DFT results

vdW-DF-cx run on B19 MoRh in Pmma, +1.2% uniaxial strain along [100] finished: DOS within ~0.2 eV of EF = 0.791 states/eV per atom, average electron speed at the Fermi level = 5.115 10⁵ m/s
LDA+SOC run on Sb4Te3 in R-3m, rhombohedral, -1.5% uniaxial deformation along [11-20] finished: strain energy Es = 1.050 meV/atom, σ (uniaxial, tension positive) = -0.725 GPa